DFT results

| crystal | space group | case | functional | remark | Arrhenius activation energy of the a-axis mass-transport diffusion coefficient of complete formula units (not a tracer coefficient) at 300 °C [eV] | log10 of the mass-transport (not tracer) diffusion coefficient of whole formula units in cm²/s at 100 °C along the a axis | log10 of the mass-transport (not tracer) diffusion coefficient of whole formula units in cm²/s at 300 °C along the a axis | log10 of the mass-transport (not tracer) diffusion coefficient of whole formula units in cm²/s at 400 °C along the a axis |
|---|---|---|---|---|---|---|---|---|
| orthorhombic Al₆Re | Cmcm | 0.2 at.% excess Re | RPBE + transition-state theory with r2SCAN vibrations | the same calculation in r2SCAN missed its lab check on diffusion in compounds; a lower path may exist | 2.32 | -33.0 | -22.1 | -19.1 |